Calculated properties

zinc-blende gallium arsenide [#216], Cl-for-As substitution, charge +1, spin 1/2, about C3v symmetry, nucleus: Cl with 3 Ga at 2.58 to 2.60 Å, part of the defect, 3.04 Å from the atom with the most spin
functional: HSE06
remark: this charge is never the stable one
C$_{Q}$(³⁵Cl): 23.1 MHz
EFG asymmetry parameter η: 0.00
Voronoi spin population of the atom: 0.077 electrons
PAW-sphere s spin population of the atom: 0.014 electrons
l = 1 component of the spin population in the atom's PAW sphere: 0.026 electrons
integrated d spin density inside the atomic PAW sphere: 0.002 electrons

SiO$_{2}$ (silica), oxygen recoil atom, α-quartz structure, bonded to 2 Si, 180-atom cell at 0 K, kicked along [0.1 0.09 -0.19 1], 54° from pointing at a bonded neighbour, on a line that passes 1.3 Å from the Si atom 1.0 Å ahead, one trajectory after a recoil of 15.7 eV
functional: PBEsol on r2SCAN geometries
remark: not checked against measurements
E$_{stored}$ (relaxed defect configuration): 7.57 eV

aqueous-phase scission of the silicon–oxygen bond in SiF$_{3}$-OSi(OSiH$_{3}$)$_{3}$ (a molecular model for SiO$_{2}$) by the OH⁻ ion, 3 further explicit waters, etchant at 1 mol/L, an alternative to the lowest path found, associative path
functional: PBE0-D3(BJ)/SMD//B3LYP-D4
remark: this method missed its lab check; rough, as a constrained structure stands in for a saddle; the vibrations don't confirm a saddle
Gibbs free energy of activation ΔG‡ at 25 °C for the greatest climb from the reactants or any previously reached minimum: 69.3 kJ/mol

gaseous AlMe(OPh), name: methyl(phenoxo)aluminium
functional: ωB97M-V//ωB97X-D3(BJ)
remark: not checked against measurements
IP_ad (cation rearranges during geometry optimization): 6.20 eV